First-principles data

In₃GaSe₂S₂ [P3m1, #156] by PBE+D3(BJ) => bulk modulus 29 GPa
RuCoPt₃Al₅ [Amm2, #38] by PET-OMat-S (machine-learned potential) => bulk modulus 182 GPa
L12 PtCu₃ by r2SCAN => bulk modulus 190 GPa
Ta₃W₂Cr₃N₄ [P4mm, #99] by PET-OMat-S (machine-learned potential) => bulk modulus 309 GPa
Be₄Zn₆Se₃STe₆ [Pm, #6] by PET-MAD-S 1.6 (machine-learned potential) => bulk modulus 55 GPa
TiGe₂O₆ [C2, #5] by rigid-ion Morse (force field) => bulk modulus 5 GPa
Li₂Mg₃As₂Se [P4/mmm, #123] by PET-OMat-S (machine-learned potential) => bulk modulus 51 GPa
ordered InP₀.₅Sb₀.₅ [P3m1, #156] by PET-OMat-S+D3(BJ) (machine-learned potential) => bulk modulus 49 GPa
ordered Si₂.₅Ge₀.₅C₂ [Cm, #8] by PET-OMAD-S (machine-learned potential) => bulk modulus 134 GPa
In₂Ga₂As₂SbP [Pm, #6] by PBEsol => bulk modulus 59 GPa
Hf₂ZrVTiN₅ [Imm2, #44] by PET-OMat-S (machine-learned potential) => bulk modulus 242 GPa
GaSb by PBE => bulk modulus 46 GPa; vs expt.: bulk modulus = 56.3 GPa (zincblende)
MnRh₂Pd₂In [Pm, #6] by MACE-MPA-0 (machine-learned potential) => bulk modulus 144 GPa
CeZrO2S2 [R3m] by SevenNet-l3i5+D3(BJ) (machine-learned potential) => bulk modulus 47 GPa
Sc₂GaAlO₆ [R3, #146] by MACE-MPA-0+D3(BJ) (machine-learned potential) => bulk modulus 191 GPa
Si₃GeSn₂ [Imm2, #44] by PBEsol => bulk modulus 67 GPa
Pb5S4Se [R-3m] by MACE-MPA-0 (machine-learned potential) => bulk modulus 48 GPa
MgZn₃Sn₂Ge₂N₈ [P1, #1] by PET-OMat-S (machine-learned potential) => bulk modulus 137 GPa
MgZnCd₂O₄ [Amm2, #38] by MACE-MPA-0 (machine-learned potential) => bulk modulus 96 GPa
ordered CdSe₀.₂₅S₀.₇₅ [Pm3̄m, #221] by MACE-MPA-0 (machine-learned potential) => bulk modulus 68 GPa
ordered Si₀.₁₂₅Ge₀.₈₇₅ [P4̄3m, #215] by PBE => bulk modulus 62 GPa
CoAgCu₂ [Pmm2, #25] by PBEsol => bulk modulus 157 GPa
Pd6SiGe2 [P-6] by PET-OMat-S (machine-learned potential) => bulk modulus 144 GPa
W5Re2 [C2/m] by PET-OMat-S (machine-learned potential) => bulk modulus 304 GPa